Calculated properties

At the DFT-PBEsol level, Ba1 Cu9 Ge4 (No. 140) shows a density of 8.24 g/cm³, an energy above competing phases of -34 meV/atom and a states at Fermi level of 0.20 per eV per atom. At the DFT-r2SCAN level, Au9 Ca2 Zn3 (No. 15) shows a density of 13.01 g/cm³, an energy above competing phases of -11 meV/atom, a cohesive energy of 3.30 eV/atom and a states at Fermi level of 0.28 per eV per atom. At the r²SCAN+rVV10 level, Rb2Cu2ZrS4 (P42/mcm) shows a density of 4.01 g/cm³, an energy above competing phases of 56 meV/atom and a cohesive energy of 4.38 eV/atom. At the DFT-r2SCAN level, Al2 Pd5 (No. 72) shows a density of 9.44 g/cm³, an energy above competing phases of 36 meV/atom, a cohesive energy of 4.65 eV/atom and a states at Fermi level of 0.32 per eV per atom. At the DFT-r2SCAN level, quadruple perovskite SmCu3Mn4O12 shows a density of 6.55 g/cm³, an energy above competing phases of -4 meV/atom and a states at Fermi level of 0.20 per eV per atom. According to DFT-r2SCAN, natrite (Na$_{2}$CO$_{3}$) has a density of 2.61 g/cm³, an energy above competing phases of -234 meV/atom and a cohesive energy of 4.92 eV/atom. When it is measured, the density is 2.53 g/cm³ (specific gravity) and the cohesive energy is 2809.5 kJ/mol (enthalpy of atomisation at 298 K). At the r²SCAN+rVV10 level, Ba2LaInSe5 (Cmc21) shows a density of 5.52 g/cm³, an energy above competing phases of 3 meV/atom and a cohesive energy of 4.71 eV/atom. At the DFT-r2SCAN level, Sc4Co7Ge6 (Im-3m) shows a density of 7.18 g/cm³, an energy above competing phases of -27 meV/atom, a cohesive energy of 4.80 eV/atom and a states at Fermi level of 0.30 per eV per atom. At the DFT-r2SCAN level, P16 Pt16 W1 Y15 (No. 42) (treated as non-magnetic) shows a density of 9.49 g/cm³, a cohesive energy of 5.88 eV/atom and a states at Fermi level of 0.342 per eV per atom. According to DFT-r2SCAN, CaFe2O4-type SrSc$_{2}$O$_{4}$ has a density of 4.60 g/cm³, an energy above competing phases of -41 meV/atom and a cohesive energy of 6.67 eV/atom. When it is measured, the density is 4.59 g/cm³. At the DFT-r2SCAN level, Ga9 La10 Mg1 O30 (No. 2) shows a density of 7.07 g/cm³, an energy above competing phases of 19 meV/atom, a cohesive energy of 5.99 eV/atom and a states at Fermi level of 0.35 per eV per atom. According to DFT-HSE06, O4 Pr1 Sc1 Sr1 (No. 19) has a density of 5.43 g/cm³ and an energy above competing phases of 22 meV/atom.